First-principles data

[HSE06 on r2SCAN geometries] InGaZnO4 (R3m) with W on 11.1% of the Zn sites (1.4×10²¹ cm⁻³), crystal with Ga and Zn in separate layers, periodic array of neutral dopants, at the undoped r2SCAN lattice, site symmetry m, no spin-orbit coupling (remark: not checked against measurements; unreliable, as the coarse k-mesh may polarize the carriers falsely): spin splitting of the valence band edge (minority minus majority) = 0.004 eV, spin splitting of the conduction band edge (minority minus majority) = 0.033 eV
[HSE06 on r2SCAN geometries] MgZnO2:Ce (space group Pmc2₁) with Ce substituting 12.5% of Mg, [Ce_Mg] = 2.6×10²¹ cm⁻³, ordered alloy, neutral dopants in a periodic supercell, undoped r2SCAN lattice parameters, without SOC (remark: not checked against measurements; unreliable, as the coarse k-mesh may polarize the carriers falsely): spin splitting of the valence band edge (minority minus majority) = 0.000 eV, spin splitting of the conduction band edge (minority minus majority) = 0.025 eV
[HSE06 on r2SCAN geometries] In2O3 (Ia-3) with W on 3.12% of the In sites (9.5×10²⁰ cm⁻³), periodic array of neutral dopants, site beside 6 O, at the undoped r2SCAN lattice, site symmetry 2, no spin-orbit coupling (remark: not checked against measurements; another form is close in energy, and other methods may prefer it; unreliable, as the coarse k-mesh may polarize the carriers falsely): spin splitting of the valence band edge (minority minus majority) = 0.021 eV, spin splitting of the conduction band edge (minority minus majority) = 0.154 eV